Calculated properties

compound  space group  theory  remark  top optical phonon [cm-1]
SrLa₂O₄  Cmcm  r2SCAN  has imaginary modes; without LO-TO splitting  524
Sr(BF₄)F  C2/c  r2SCAN  has imaginary modes; without LO-TO splitting  1102
Ga₃AlO₆  P1̄  r2SCAN  without LO-TO splitting  781
Sc₂(HPO₃)₃  P6₃/m  r2SCAN  without LO-TO splitting  2506